Calculated properties

WC predicts that a neutral vacancy on the Cr sublattice (V_Cr) in HCrO₂ (Cc) (32-atom cell) (remark: doubtful: the moment doesn't fit the electron count, so bands are partly filled on this k-mesh) has a net spin moment of the cell of 1.674 μB and a largest spin moment on one atom of 2.564 μB.

TM predicts that the (112̄0) facet of TiWP₂ (P3̄m1) (11.2 Å film) has a work function of 4.40 eV.

LDA predicts that a (100) film of HfZrMo (about 8 Å thick, with Sc for the outermost Zr) has a density of states within about 0.2 eV of the Fermi level of 1.324 states/eV per atom.

SevenNet-l3i5 (machine-learned potential) gives CsPbInBr₆ (P312) a bulk modulus of 8 GPa.

In experiments on NaCrSe2 (R-3m), the ordered moment is 2.36 μB (for Cr, powder neutron diffraction). r2SCAN+rVV10 predicts that NaCrSe₂ (R3m) has a largest spin moment on one atom of 3.086 μB.

SG4 predicts that a neutral vacancy on the Ir sublattice (V_Ir) in Sr₂IrZn (R3m) (28-atom cell) has a density of states within about 0.4 eV of the Fermi level of 0.608 states/eV per atom.

r²SCAN gives a substitutional Pb impurity at the Ga site (Pb_Ga) (next to 3 As and 1 Sb) in InGa₄As₃Sb₂ (R3m) (1 in 12) a lattice constant a of 4.253 Å, a lattice constant c of 51.83 Å, a mean distance from the doped site to its 4 nearest neighbours of 2.866 Å and a change in volume per atom of 2.713 %.

r²SCAN gives potassium germyl (P2₁/m) a formation energy of -0.18 eV/atom.

MACE-MPA-0 (machine-learned potential) predicts that Fe₅GaAl₄ (P4/mmm) has a lowest optical phonon at the zone centre (negative if imaginary) of 97.25 cm⁻¹.

HSE06 gives LaGe2NbO8 (I-4) a computed widest gap near the Fermi level of 4.120 eV and a computed gap between filled and empty levels of 4.120 eV.

PBEsol gives K2BeO2 (P21/c) a shortest distance between two atoms of 1.496 Å.

r²SCAN predicts that a neutral Ga vacancy in Co2Ga2Sn (P-3m1) (30-atom cell, from the pure elements) (remark: doubtful: it includes the strain energy of another functional's geometry) has a formation energy of 2.13 eV.

SevenNet-l3i5 (machine-learned potential) predicts that Pt₄AlGa (Pmc2₁) has an elastic Debye temperature of 211.1 K.

r²SCAN predicts that a neutral vacancy on the Sc sublattice (V_Sc) (10-fold site) in Sc₄Ir₂In (R3̄m) (49-atom cell) has a density of states within about 0.4 eV of the Fermi level of 0.602 states/eV per atom.

N12 predicts that a substitutional Au impurity at the Mo site (Au_Mo) (site 2 of 2) in molybdenum mononitride (P6₃/mmc) (1 in 16) has a density of states within about 0.4 eV of the Fermi level of 0.462 states/eV per atom.

r²SCAN predicts that the (100) facet of Sc₅BiSe₄ (Immm) (7.8 Å film) has a mean distance to the nearest neighbour of 2.670 Å, a distance between the film's outermost nuclei of 6.953 Å and a shortest distance between two atoms of 2.564 Å.